First-principles data

crystal, symmetry, system, functional, remark, substitutional energy [eV]
Ni2 Pd1 S4, I41/amd, "Co substituting for Ni, site fraction 1/8", MACE-MPA-0 (machine-learned potential), -, -0.28
Hg1 Se3 Te1 Zn3, P3m1, "Br substituting for Te, site fraction 1/4", r2SCAN+rVV10, -, -0.50
CsK2YbP2O8, P-3m1, "N substituting for O (site 1 of 2), 1 in 16", HSE06, doubtful: it includes the strain energy of another functional's geometry, 5.51
Ge2 Hf1 Ta2 Zr1, I4mm, "W substituting for Ta, site fraction 1/10", r2SCAN+SOC, doubtful: it includes the strain energy of another functional's geometry, 0.36
CdHgS2, I-42d, "In substituting for Cd, 1 in 8", PET-OMat-S (machine-learned potential), -, -0.02
γ-CuTi-type TiAg, -, "Sn substituting for Ti, site fraction 1/16", SOGGA, doubtful: it includes the strain energy of another functional's geometry, -0.41
Al6 Ge5, R-3c, "Ag substituting for Ge (6-fold site), site fraction 1/20", PBEsol, doubtful, 0.86
Cu3Au-type PtCu3, -, "Sb substituting for Cu, site fraction 1/24", PET-OMAD-S (machine-learned potential), -, -0.18
Ni5 V4, I4/mmm, "Co substituting for Ni (next to 8 Ni and 4 V), site fraction 1/15", HSE06, -, 0.86
V4MoAl, P4/mmm, "Zn substituting for Al, 1 in 4", rMS-RPBEl, doubtful: it includes the strain energy of another functional's geometry, 0.50
ordered Mg0.25Zn0.75S, I-42m, "Cl substituting for S, site fraction 1/16", HSE06, doubtful: it includes the strain energy of another functional's geometry, 2.05
At1 Bi1, C2/m, "Pb substituting for Bi (5-fold site), site fraction 1/12", HSE06+D3(BJ), doubtful: it includes the strain energy of another functional's geometry, 0.03
ordered Cd0.875Zn0.125S, Amm2, "Ga substituting for Cd (site 2 of 5), site fraction 1/14", HSE06, doubtful: it includes the strain energy of another functional's geometry, 1.14
ZnV2O4, I41/amd, "Pb substituting for V, 1 in 8", optPBE-vdW, doubtful: it includes the strain energy of another functional's geometry, 4.53
zinc-blende CdSe, F-43m, "Ge substituting for Cd, 1 in 16", r2SCAN, -, 1.88
RuAgF6, P-31c, "Fe substituting for Ru, 1 in 6", optB88-vdW, doubtful: it includes the strain energy of another functional's geometry, -0.65
Mg3 Nb6 O11, P-3m1, "Li substituting for Mg (4-fold site), site fraction 1/9", HSE06, doubtful: it includes the strain energy of another functional's geometry, 1.35
delafossite CuAlO2, R-3m, "Ag substituting for Al, site fraction 1/16", r2SCAN, -, 9.05
Au6 Bi1 Sn2, C2/c, "Mn substituting for Bi, site fraction 1/4", r2SCAN+rVV10, -, -0.52
Pt3 Rh1 Si4 Zr2, P-4m2, "W substituting for Zr, site fraction 1/8", mBEEF, doubtful: it includes the strain energy of another functional's geometry, 4.39
rock-salt ZrC, Fm-3m, "Pb substituting for Zr, 1 in 16", PET-OMAD-S (machine-learned potential), -, 7.09
Hf1 N4 Nb2 Zr1, P-6m2, "B substituting for N (next to 3 Nb and 3 Zr), site fraction 1/16", r2SCAN+SOC, doubtful: it includes the strain energy of another functional's geometry, 2.22
Li1 S2 Yb1, R-3m, "Cl substituting for S, site fraction 1/14", PBEsol, -, -1.65
Al1 Bi1 O3, P4mm, "Sb substituting for Bi, site fraction 1/8", r2SCAN+rVV10, -, 0.30
As1 Ta1, I41md, "Pb substituting for As, site fraction 1/18", PET-OMat-S (machine-learned potential), -, 3.25
Se1 Sn1, I4/mmm, "Bi substituting for Se, site fraction 1/18", LDA, doubtful: it includes the strain energy of another functional's geometry, 1.18
ilmenite-type ZnTiO3, -, "Co substituting for Zn, site fraction 1/8", r2SCAN, -, 0.91
B4 Ca2 Ni1 Rh4, Fmmm, "Hf substituting for Ca, site fraction 1/8", r2SCAN+SOC, doubtful: it includes the strain energy of another functional's geometry, 0.76
C1 N2 Zn1, C2, "Ca substituting for Zn, site fraction 1/8", r2SCAN, -, -2.64
Al1 Ir1 Rh1 Zn1, F-43m, "Pt substituting for Rh, site fraction 1/8", r2SCAN, doubtful, -0.21
Ca2 Ir1 La2, P2/m, "Pt substituting for Ir, site fraction 1/6", PBEsol, -, -0.57
Na2PdS2, Cmc21, "O substituting for S (5-fold site), 1 in 20", HSE06, -, 0.30